DFT results

ZnSnPAs (space group R3m), neutral O interstitial, relative to the pure elements, supercell of 28 atoms by DFT-PBE → defect formation energy -1.66 eV
ScInN2 (space group R-3m), neutral Sc on the In site, supercell size: 28 atoms by DFT-r2SCAN → computed largest gap near EF 2.153 eV, computed occupied-unoccupied gap 2.153 eV
Hf2Ni2Al (space group P4/mbm) by DFT-r2SCAN (remark: doubtful: it includes the strain energy of another functional's geometry) → enthalpy of formation -0.60 eV/atom
ZnGeP2 (space group P-4m2), neutral Li interstitial, 32-atom cell, from the pure elements by DFT (LDA) (remark: doubtful: it includes the strain energy of another functional's geometry) → defect formation energy -0.37 eV
InGa4P5 (space group R3m), (11-20) surface, 7.8 Å film by DFT-PBEsol → electron affinity 4.17 eV
MgZn5O6 (space group P31m), (10-10) surface, 9.9 Å film by HSE06@PBE → electron affinity 4.51 eV
Pt2GeSi, (100) film, about 8 Å thick ({110} on the underlying tetragonal axes), with Ti for the outermost Ge by DFT (LDA) → density of states N(E) averaged over approximately EF ± 0.2 eV 0.501 states/eV per atom
La2Si2O7 (space group P21/m), Bi substituting for Si (site 2 of 2), 25% Bi by DFT-r2SCAN → total magnetization of the cell 1 μ_B, highest spin moment of any atom 0.290 μ_B